InS (space group I4/mmm, no. 139), interstitial phosphorus atom (P$_{i}$)
functional: the study of a defect (r2SCAN, against HSE06's band edges)
defect formation enthalpy at mid-gap E$_F$ under the growth conditions most favourable to the defect: 2.76 eV
interstitial E$_f$ at E$_F$ = E$_g$/2 (elemental chemical potential): 2.14 eV

AgMg$_2$AlSe$_4$ (space group Pmn2$_1$, no. 31)
functional: r2SCAN+rVV10
K$_0$: 55 GPa